DFT results

Y4As3Te in P63/mmc, Se substituting for Te, 1 in 6 / GGA-PBEsol / density of states within about 0.4 eV of the Fermi level 0.243 states/eV per atom
Nb1 S3 Se5 W3 in #6, neutral S vacancy (site 2 of 3), 24-atom cell / HSE (remark: doubtful: the k-mesh, or the interpolation on it, may be too coarse) / density of states within about 0.4 eV of the Fermi level 0.204 states/eV per atom